Calculated properties

WZnAl2 (No. 119); SCAN; electronic DOS in a window of about ±0.2 eV centered on the Fermi energy 0.104 states/eV per atom
Y5O (No. 166); DFT-LDA; electronic DOS in a window of about ±0.2 eV centered on the Fermi energy 0.964 states/eV per atom
Sc3O (No. 182), (0001)-plane biaxial strain: +1%; DFT (PBEsol); electronic DOS in a window of about ±0.2 eV centered on the Fermi energy 1.404 states/eV per atom; strain-induced change in total energy 1.711 meV per atom; average in-plane stress (tensile positive) 1.860 GPa
AuAg4 (No. 87); DFT (PBEsol); electronic DOS in a window of about ±0.2 eV centered on the Fermi energy 0.261 states/eV per atom; Hill-averaged shear modulus G_H 36.03 GPa; E_Hill 98.91 GPa; elastic modulus C11 170.3 GPa; elastic modulus C12 104.8 GPa; elastic modulus C13 115.0 GPa
Pb3GeO (No. 221); hybrid DFT (HSE06) (remark: doubtful); electronic DOS in a window of about ±0.2 eV centered on the Fermi energy 0.177 states/eV per atom
Ta3Zr2CN4 (No. 156); SG4; electronic DOS in a window of about ±0.2 eV centered on the Fermi energy 0.515 states/eV per atom
Ca2Au4Zn3Ga (No. 115), -4.5% uniaxial strain parallel to [110]; DFT (r2SCAN); electronic DOS in a window of about ±0.2 eV centered on the Fermi energy 0.382 states/eV per atom; strain-induced change in total energy 7.479 meV per atom; uniaxial stress (tension positive) -2.902 GPa
Ta3Pd2 (No. 139), (100)-plane biaxial strain: -3%; DFT (PBEsol); electronic DOS in a window of about ±0.2 eV centered on the Fermi energy 0.733 states/eV per atom; strain-induced change in total energy 17.72 meV per atom; average in-plane stress (tensile positive) -5.481 GPa
Zr2RuSi2 (No. 71); DFT-LDA; electronic DOS in a window of about ±0.2 eV centered on the Fermi energy 0.578 states/eV per atom
PdPt2CoGe2 (No. 187); DFT (PBEsol); electronic DOS in a window of about ±0.2 eV centered on the Fermi energy 0.567 states/eV per atom
V3Fe2 (No. 123); DFT (r2SCAN) (remark: doubtful); electronic DOS in a window of about ±0.2 eV centered on the Fermi energy 0.856 states/eV per atom; spin polarisation near the Fermi level 33.57 %; maximum site-projected spin moment 1.900 μ_B
Cu2HgGeSe3Te (No. 8); DFT (r2SCAN); electronic DOS in a window of about ±0.2 eV centered on the Fermi energy 0.041 states/eV per atom